Computed values

Q: What does r2SCAN give for tetragonal LiBO2?
A: The ρ is 2.90 g/cm^3, the signed distance to the hull of all other phases (positive above) is -25 meV atom⁻¹ and the cohesive energy E_c is 5.92 eV per atom.
Measurements on LiBO2 (phase not stated) find a density of 2.18 g/cm³ (298 K, monoclinic).

Task: estimate the r2SCAN result for CoSi (Cmcm).
Answer: ρ 6.68 g/cm^3, cohesive energy E_c 4.87 eV per atom and total density of states (TDOS) at E_F 0.492 per eV per atom
When CoSi (B20, P213) is measured, the density is 6.5 g/cm³.